DFT results

reaction Si2H6* + F* → SiH3SiH2* + HF* on Ru/Si-terminated CsCl-type RuSi(110) precovered with 12.3 F per nm², supercell area of 0.97 nm² by rev-vdW-DF2 (remark: not checked against measurements; the surface itself rearranges; the layer rearranges into a lower form than its reference; an adsorbed state may be short-lived; it may split as it lands; a pose with a barely broken bond is lower; an adsorbate has partly split; the layer has a lower arrangement that the search missed; may include a further rebuilding of the surface) -> reaction energy for separately adsorbed reactants and products -0.09 eV
amorphous Ga-Zn-O with Ga:Zn = 1:2, O atom (bonded to 1 Ga and 3 Zn; 3.91 Å from the defect) at interstitial H (charge -1; as a hydroxyl; nearest metals Zn at 2.4 Å, Zn at 2.5 Å, Ga at 2.6 Å, Zn at 2.7 Å and Ga at 3.2 Å) by HSE06 on r²SCAN geometries (remark: such values missed their lab check; a learned potential made the glass; the structure isn't a minimum in HSE06; metals trap two of the electrons, and in HSE06 such forms are almost never as stable as charge +1; includes a lasting rearrangement of the glass) -> electric quadrupole coupling constant C_Q of the O-17 nucleus -1.98 MHz
amorphous Si₂N₂O surface bearing 1.7 NH₂ groups, 3.4 OH groups and 3.4 NH groups per square nanometer, etch step (*N)(*O)2SiF + HF(g) → (*N)(*O)SiF2 + *OH (HF breaking the Si-O back bond), reacting Si (pre-reaction bonds Si–F 1.59, Si–O 1.62/1.62, Si–N 1.70 Å), 1.62 Å bond broken, 1.18 nm² slab cell by r²SCAN+rVV10 (remark: one patch of a glass that a learned potential made; one site of one small amorphous model; the surface is metastable, as it has a lower form) -> ΔZPE‡ (relative to the adsorbed state) -0.04 eV, ZPE correction to the transition-state energy relative to the separated reactants 0.03 eV, ZPE correction to E_ads (before reaction) 0.07 eV
the aqueous cleavage of the Si-O bond of SiF3-OSiH3 (a cluster model of SiO2) by HF2⁻, 1 further explicit water, etchant at 1 mol/L, associative path by ωB97M-V/SMD//B3LYP-D4 (remark: this method missed its lab check; no saddle was found, so a constrained structure stands in for it; with so few waters the separated reactants lie too high, so the etchant seems too reactive) -> relative electronic energy of TS1 (Si–F formation and H transfer, separated reactants set to zero) -24.9 kJ/mol
CuAu-type GaInAs₂, Si–vacancy defect pair (Si_In–V_In), ordered phase of the alloy, minimum-energy defect configuration at each q by r²SCAN (remark: one charge would lose its carrier to a band; not checked against measurements) -> charge-state transition level (2-/-) referenced to the VBM 0.33 eV, ∂(ε(-1/-2) − E_VBM)/∂P 5 meV/GPa, pressure coefficient of the (-1/-2) transition level relative to the conduction band, as depth below the CBM 91 meV/GPa
Sn_i in amorphous Ti₃₈B₂₅N₃₇, inserted into the largest voids, then relaxed, average over sites by r²SCAN (remark: not checked against measurements; a learned potential made the glass) -> solution energy relative to bulk Sn 1.95 eV
cubic diamond (carbon), N–vacancy pair moving on the C sublattice, path: the lowest for long-range travel, charge -1 by GGA-PBEsol (remark: a change of spin could lower the barrier; a rival form or path lies close; the same calculation in r2SCAN missed its lab check) -> lowest principal value of the migration dipole tensor, P_saddle − ⟨P_ground⟩ with the ground state averaged over its orientations (positive when it dilates the lattice) -18.4 eV, middle eigenvalue of ΔP = P_saddle − ⟨P_ground state⟩, with ⟨ ⟩ the average over orientations (positive for lattice expansion) -11.0 eV, max. principal value of the migration dipole tensor, transition state minus orientational average of the ground state (> 0 for expansion) 31.1 eV
wurtzite ZnO containing 33.3 at.% cobalt relative to total cations, zero stress, single Zn₃₂Co₁₆O₄₈ SQS, monodomain state by HSE (remark: the same calculation in r2SCAN+rVV10 missed its lab check; an electronic state is unsure) -> piezoelectric strain coefficient d33 9.5 pm/V, piezoelectric strain coefficient d31 -4.5 pm/V, piezoelectric strain coefficient d15 -9.6 pm/V, piezoelectric strain coefficient d33,f of a laterally clamped film, along c 4.95 pm/V
Si(110) with one F on each top Si atom, etch step (*Si)SiF3 + Br(g) → *Si• + SiBrF3(g) (Br• breaking the last Si-Si back bond; once the site has reacted with 2 F2), 1.25 nm² supercell by RPBE//r²SCAN+rVV10 (remark: not checked against measurements) -> reaction energy of the product desorption step -0.55 eV
HfZrO4 in Pc, W on Hf's site next to interstitial O, polar orthorhombic phase, Hf and Zr in alternate (001) planes, charge 0, at a 3-fold site of O, C1 symmetry, local vibrational mode: the 2nd highest of 2, mostly of atoms other than the defect's O by HSE06 at r²SCAN's lattice (remark: its lab check passed, but had no case like this; may lie within the host's longitudinal optical band) -> harmonic frequency 821 cm-1
(0001)-oriented LaF₃ surface, ligand transfer F* + AlCl(CH3)2 → Cl* + AlF(CH3)2, which hands Cl to a top La atom (originally bonded to 9 F; already with 2 Cl in place of as many F), 1.33 nm² supercell by ωB97M-V//r²SCAN+rVV10 (remark: r2SCAN+rVV10 missed its lab check on barriers; a higher saddle may lie on the way; a lower path may exist; the saddle may be that of another motion) -> energy barrier from the adsorbed state 0.55 eV, transition-state energy vs. reactants at infinite separation -1.33 eV, energy barrier of the back reaction from the adsorbed products 1.02 eV
zirconium carbide (ZrC) in No. 225, Zn diffusion via vacancies, on the C sublattice, in a pair with one C vacancy by PBEsol on r²SCAN geometries (remark: not checked against measurements; activation energies built on it missed their lab check) -> migration barrier in all three dimensions 3.19 eV, E_saddle,max (solute hops) − E_min (solute–vacancy pair) 1.81 eV